Calculated properties

PBEsol gives In2CoNiBi2 (R3m) a N(E) within ~0.2 eV of EF of 0.498 states/eV per atom.
N12 predicts that ScHfP2 (R-3m) has a N(E) within ~0.2 eV of EF of 0.337 states/eV per atom and a mean Fermi velocity ⟨vF⟩ of 6.978 10⁵ m/s.
SCAN+rVV10 gives Y2AuZn (Fm-3m) a N(E) within ~0.2 eV of EF of 0.575 states/eV per atom and a mean Fermi velocity ⟨vF⟩ of 5.189 10⁵ m/s.
LDA predicts that GeC (P3m1) (under biaxial strain of -1% in the (0001) plane) has a N(E) within ~0.2 eV of EF of 0.188 states/eV per atom.